Simulation summary

Crystal; Case; Method; Remark; Result
an O vacancy in amorphous InGaZnO4 of low density (4.75 g/cm³); 168-atom sample no. 8; r2SCAN meta-GGA; "a learned potential made the glass; not checked against measurements"; mean O-site energy relative to the most stable form identified, over all O sites, +2 charge state, local relaxations only 1.79 eV
interstitial H in amorphous In-Sn-Zn oxide (In:Sn:Zn = 4:1:1); 150-atom sample no. 4; r2SCAN meta-GGA; "a learned potential made the glass; not checked against measurements"; "average site energy over all O sites, referenced to the lowest-energy configuration found, q = +1 0.80 eV; standard deviation of the O-site energies, all sites, +1 charge state 0.38 eV"
H_i defect in amorphous Sn-Zn oxide, cation ratio Sn:Zn = 1:2; 154-atom sample no. 6; r2SCAN meta-GGA; "a learned potential made the glass; not checked against measurements"; "average site energy over all O sites, referenced to the lowest-energy configuration found, q = +1 0.79 eV; standard deviation of the O-site energies, all sites, +1 charge state 0.32 eV"
H_i defect in amorphous In-Si oxide, cation ratio In:Si = 14:1; 152-atom sample no. 2; r2SCAN meta-GGA; "a learned potential made the glass; not checked against measurements"; "average site energy over all O sites, referenced to the lowest-energy configuration found, q = +1 0.89 eV; standard deviation of the O-site energies, all sites, +1 charge state 0.40 eV"